Calculated properties

| compound | case | theory | remark | avg. ESP at layer 2 atoms minus avg. ESP at layer 1 atoms (bottom-up numbering) [mV] | avg. ESP at layer 3 atoms minus avg. ESP at layer 2 atoms (bottom-up numbering) [mV] | avg. ESP at layer 4 atoms minus avg. ESP at layer 3 atoms (bottom-up numbering) [mV] | avg. ESP at layer 5 atoms minus avg. ESP at layer 4 atoms (bottom-up numbering) [mV] |
|---|---|---|---|---|---|---|---|
| 5-layer stack of BN in Ab Ca Bc Cb Ba stacking | stacking listed bottom to top, anions in uppercase | HSE06 on r2SCAN+rVV10 geometries | not checked against measurements | -91.2 | -114.7 | -1.0 | 89.4 |
| a 5-layer stack of WS2 in AbA BaB AbA BaB AbA stacking | sites lettered from the bottom, anions in capitals | optB86b-vdW | not checked against measurements | 7.1 | 0.1 | -0.1 | -7.1 |